1. Li$_{4}$C$_{2}$PN$_{3}$ in Amm2, uniaxial strain ε = -1.2% along [001]: PET-OMAD-S (machine-learned potential) cell volume per atom 14.3 A^3/atom
2. Ti$_{4}$CoNi$_{3}$Si$_{4}$ in Pm, ε$_{biax}$ = -2% in the (001) plane: GGA-PBE cell volume per atom 12.8 A^3/atom
3. Cd$_{2}$Pb$_{3}$Se$_{2}$Te$_{3}$ in Cm, lattice parameters set to Cd$_{2}$Hg$_{3}$Se$_{2}$Te$_{3}$ values: GGA-PBE calculated minimum direct band gap 0.943 eV
4. perovskite LaInO$_{3}$, ε$_{biax}$ = +1% in the (001) plane: PBEsol+D3 calculated minimum direct band gap 2.570 eV
5. Ta3SbO10 in Pmm2: GGA-PBEsol length of lattice vector a 3.853 angstrom, b-axis length 3.853 angstrom, c 13.03 angstrom, ρ 7.080 g cm⁻³, avg. NN distance r$_{NN}$ 1.933 angstrom
6. TiMoN$_{2}$ in C2/m: r²SCAN density of states within about 0.4 eV of the Fermi energy 0.363 states/eV per atom
7. CN4V4W in P3m1, lattice fixed to that of Nb4WCN4: GGA-PBE density of states within about 0.2 eV of the Fermi energy 0.350 states/eV per atom
8. TiVO$_{4}$ in P$\bar{4}$2$_{1}$m, uniaxial strain ε = +2% along [110]: GGA-PBEsol length of lattice vector a 4.602 angstrom, c 5.743 angstrom, ρ 4.446 g cm⁻³, avg. NN distance r$_{NN}$ 1.874 angstrom, smallest first-neighbour distance of titanium 1.869 angstrom, longest Ti–neighbour distance in the first coordination sphere 2.078 angstrom